elementary step CH$_3$OH* + O* ⟶ CH$_3$O* + OH* on O-precovered Mo(110) at 10.7 O per nm², 1.12 nm² cell by r2SCAN+rVV10//rev-vdW-DF2 (remark: the same calculation in rev-vdW-DF2 missed its lab check on clean surfaces' barriers; the layer has a lower arrangement that the search missed; the layer rearranges into a higher form than its reference, and a lower one may exist) → reaction barrier referenced to the separately adsorbed reactants 0.66 eV, change in transition-state energy from the clean surface, with both energies relative to the gas 0.77 eV
amorphous SiO$_2$ with a surface OH density of 4.1 nm⁻², reaction O-H* + O-B(NMe2)2* → (O)2B(NMe2)* + HNMe2 (later ligand exchange; following O-H* + B(NMe2)3 → O-B(NMe2)2* + HNMe2; the grafted B is bonded to one O of the surface), 1.45 nm² cell by r2SCAN+rVV10 (remark: this method missed its lab check on barriers; one patch of a glass that a learned potential made) → reaction barrier 0.57 eV, E(TS) − E(adsorbed products) 0.87 eV
α-germanium, defect pair of a single vacancy and a S substitutional, in its lowest form at each charge by DFT-HSE06 (remark: the spin is unsure) → V$_{rel}$ (q = 0) -15.4 Å^3, slope of the defect formation energy versus biaxial strain in the (001) plane (tensile positive) for charge state 0 91 meV/%, dE_f/dε for uniaxial stress ∥ [110] (ε > 0 in tension, q = 0, min. over orientations) 2 meV/%, strain derivative of the defect formation energy for uniaxial stress along [110] (tensile strain positive), charge state 0, maximum over defect orientations 87 meV/%
reaction AlCpI2* → AlI2* + (Cp)* on Al/Cu-terminated η2-CuAl(001) (axes b < c < a) by harmonic transition-state theory on r2SCAN+rVV10//rev-vdW-DF2 (remark: the same calculation in rev-vdW-DF2 missed its lab check on barriers; an adsorbate's ring lies on the surface, and has nearly left its metal) → log₁₀ of the forward rate constant k$_f$ (s⁻¹) at 200 °C 3.7, log₁₀ of the forward rate constant k$_f$ (s⁻¹) at 300 °C 5.4, log₁₀ of the forward rate constant k$_f$ (s⁻¹) at 400 °C 6.5
diniobium nitride (Nb$_2$N) [P$\bar{3}$1m], vacancy-mediated migration of Na, on Nb's site, paired with a vacancy of Nb by DFT-r2SCAN (remark: not checked against measurements) → solute–vacancy binding energy (positive = attractive) 0.39 eV
ordered AlSb$_{0.5}$As$_{0.5}$ [P$\bar{4}$m2], substitutional Mo impurity at the Al site, an ordered alloy by DFT-HSE06 (remark: spin-orbit coupling matters here, and is left out; less sure for a partly filled d or f shell) → (0/+) thermodynamic transition level above the valence band edge 0.51 eV, (0/+) thermodynamic transition level below the conduction band edge 0.83 eV
ditungsten carbide (W$_2$C) [P$\bar{3}$1m], Rh$_{\mathrm{i}}$ diffusion by optB86b-vdW on r2SCAN geometries (remark: not checked against measurements) → migration barrier within the (001) plane 1.49 eV, migration barrier in all three dimensions 2.63 eV, transition-state solution energy of Rh, highest saddle, vs. elemental bulk Rh 5.31 eV
Ba-doped polar orthorhombic Hf$_{0.5}$Zr$_{0.5}$O$_2$ (Pca2₁) with Ba on 3.12% of cation sites and charge-compensating vacancies on 1.56% of O sites, (001) film at -1% biaxial strain, one quasi-random Zr16Hf15BaO63 cell, uniform polarization reversal with the polar and spacer layers swapping roles by r2SCAN+rVV10 (remark: this method missed its lab check; real films switch at far lower fields) → intrinsic coercive field from max. dE/dP along the path, forward switching 13.2 MV/cm, intrinsic E$_c$ from the steepest slope of the path (backward) 10.8 MV/cm
Si$_3$H$_8$* ⟶ SiH$_3$SiH$_2$SiH$_2$* + H* on a 8.9 nm⁻² Cl-precovered, Si-terminated IrSi(011) surface (b < a < c), 1.57 nm² cell by rev-vdW-DF2 (remark: not checked against measurements) → reaction energy E$_{rxn}$, non-interacting separate adsorbates -1.32 eV
gallium arsenide (GaAs) [F$\bar{4}$3m], Bi_As substitutional defect in the As core of a 60° full dislocation, Burgers vector 1/2⟨110⟩, line along ⟨110⟩, glide plane (111), core structure: glide set, with a 5/7 ring and a single period, one defect per 16.0 Å of line by HSE06 on r2SCAN geometries (remark: the same calculation in r2SCAN missed its lab check in Si) → dislocation binding energy of the defect with charge 0, positive if attractive 0.54 eV
Ru2Al3 [I4/mmm], Br trapped at a vacancy of Al, the lowest of the inequivalent Al sites, Br next to 5 Ru and 5 Al by r2SCAN+rVV10 on rescaled r2SCAN geometries (remark: not checked against measurements; the small cell strains the interstitial, raising its energy) → interstitial Br–vacancy binding energy without zero-point correction (positive = attractive) 6.20 eV, Br–vacancy binding energy (relative to interstitial Br, positive for attraction, with r2SCAN ZPE correction) 6.21 eV
solid Ba(C5Me5)2(C4H13N3) (C4H13N3 has SMILES NCCNCCN), molecular crystal, space group C2/c, 4 formula units per primitive cell, an ordered model of a disordered crystal by PBE0-D4//rev-vdW-DF2 (remark: the same calculation in rev-vdW-DF2 missed its lab check on differences between like compounds) → enthalpy change on sublimation at 298 K 143.1 kJ/mol
V_O + H near the interface of o-Hf$_{0.5}$Zr$_{0.5}$O$_2$(100) on amorphous SiO$_2$, 3.0 Å into the orthorhombic Hf0.5Zr0.5O2 from interface 1 by HISS (remark: one site in one model; a metastable level in HSE06; the passivant doesn't stay bonded at the defect; a nearby site is lower; a lower state of another sort isn't counted; its depth differs with its charge; the same calculation in HSE06 missed its lab check) → position of the +3/+2 level above the valence-band top of orthorhombic Hf$_{0.5}$Zr$_{0.5}$O$_2$ 5.19 eV
gas-phase conversion of Ti(CH$_3$)Cl$_3$ to Ti(OOH)Cl$_3$ via protonolysis by H$_2$O$_2$ with release of CH$_4$ by r2SCAN-D4//ωB97X-D3(BJ) (remark: the same calculation in ωB97M-V missed its lab check on activation energies) → ΔH‡(298 K) relative to separated reactants on the singlet surface 1.8 kJ/mol
amorphous In-Ga-Zn-O (In:Ga:Zn = 3:2:1), O atom (bonded to 2 Ga and 1 Zn; to 1 In, 2 Ga and 1 Zn without the defect; 1.68 Å from the defect) at interstitial H (charge +1; as a hydroxyl; nearest metals Ga at 2.4 Å, Ga at 2.6 Å, Ga at 2.6 Å, In at 2.6 Å and In at 2.9 Å) by HSE06 on r2SCAN geometries (remark: such values missed their lab check; a learned potential made the glass; the sign means little, as η is near 1) → oxygen-17 quadrupolar coupling C_Q -3.65 MHz
InAs [F-43m], in shear on (001) along [110], other stresses relaxed by DFT-r2SCAN → G (small strain) 39 GPa
reaction of HF with Zr(OH)$_3$–OZr(OH)$_3$ (model compound for ZrO$_2$) that cleaves the Zr–O linkage in aqueous solution, 4 further explicit waters, etchant at 1 mol/L, a path on which the metal first binds the new group by ωB97M-V/SMD//B3LYP-D4 (remark: this method missed its lab check; includes the metal's uptake of water; the metal may hold too few waters; forms with a further bridge, which can be much lower, were left out) → Gibbs free energy of association of the separated reactants into the reactant complex at 25 °C -90.9 kJ/mol, ΔG of TS1 for Zr-F bond formation at 25 °C with respect to the separate reactants -61.9 kJ/mol, G(first intermediate) − G(separated reactants) at 25 °C (intermediate with the bond intact and a new non-water group on the metal) -128.1 kJ/mol, free energy of the second transition state (2 hydrogen transfers) with respect to the isolated reactants at 25 °C -97.6 kJ/mol, ΔG(separated reactants → Int2) at 25 °C, with the bond still intact and a new ligand other than water on the metal -139.4 kJ/mol, G$_{rel}$ of the 3rd TS (2 H transfers, T = 25 °C, separated reactants as reference) -83.4 kJ/mol
SiC [F-43m], in biaxial tension in (100), equal strains in the plane, free along its normal by DFT-PBEsol → average in-plane true stress at 24% biaxial strain 49.8 GPa, average in-plane true stress at 26% biaxial strain 50.7 GPa, average in-plane true stress at 28% biaxial strain 48.8 GPa
Os$_2$Al$_3$ [I4/mmm], freestanding 1.18-nm-diameter nanowire oriented along the [110] direction, 35 atoms per repeat, as Al21Os14, 300 K, current along the wire by PBEsol on rescaled r2SCAN geometries (remark: not checked against measurements; partly reconstructed from the ideal cut; its moments gain little, and may vanish with more k-points) → conductance in the ballistic limit 4.57 G₀, ballistic conductance per unit cross-sectional area 0.326 ×10¹⁵ S/m², conductance per unit cross section relative to bulk in the ballistic limit 0.562, (σ/τ)/(σ/τ)_bulk at equal constant τ 0.225, majority-spin fraction of the ballistic conductance 54 %
the second intermediate in the aqueous cleavage of the Si-Si bond of SiF3-Si(GeH3)3 (a cluster model of SiGe) by OH⁻, 3 further explicit waters, etchant at 1 mol/L, associative path; at this point: adduct by B3LYP-D4/C-PCM → r(Si–Si_leaving) 2.420 Å
NaCl-type AlN with 2.08% Li and 4.17% Ti substitution on the cation sublattice, stress-free, one quasi-random Al45Ti2LiN48 cell by HSE06 on r2SCAN+rVV10 geometries (remark: the same calculation in r2SCAN+rVV10 missed its lab check) → ΔE relative to wurtzite 240.8 meV per formula unit
monoclinic hafnium oxide [P2$_1$/c], defect pair of N at an interstitial site and a substitutional Ta impurity at the Hf site, charge +1, spin 1/2, about C1 symmetry, nucleus: O with 1 Ta at 2.00 Å and 2 Hf at 2.09 to 2.14 Å, 2.93 Å from the atom with the most spin by DD-PBE0 on HSE06 geometries (remark: this charge is never the stable one; the sign means little, as η is near 1) → e²qQ/h for ¹⁷O -2.19 MHz
Ce:MgZnO$_2$ (Pmc2₁) at [Ce] = 6.6×10²⁰ cm⁻³, i.e. 3.12% of the Mg sites, ordered alloy, periodic array of neutral dopants, at the undoped r2SCAN lattice, no spin-orbit coupling by TASK on r2SCAN geometries (remark: not checked against measurements) → mean energy of the minority-spin Ce f level in the conduction band (above the valence band edge) 5.89 eV, bottom of the minority-spin Ce f level in the conduction band (above the valence band edge) 5.50 eV, top of the minority-spin Ce f level in the conduction band (above the valence band edge) 6.70 eV, filling of the minority-spin Ce f level in the conduction band 0.0 %, share on Ce of the minority-spin Ce f level in the conduction band 82 %
Si$_3$Ge (space group P-4m2) in which Mn replaces 6.25% of the Ge atoms (7.5×10²⁰ cm⁻³), ordered alloy, periodic array of neutral dopants, at the undoped r2SCAN lattice, no spin-orbit coupling by DFT-r2SCAN (remark: not checked against measurements) → energy shift of the bottom of the conduction band on doping, with the cores of the host atoms lined up 0.051 eV, unfolded weight at the conduction band edge E$_c$ 66 %, Mn share of the CB edge 14 %, CB edge exchange splitting (minority spin minus majority spin) -0.148 eV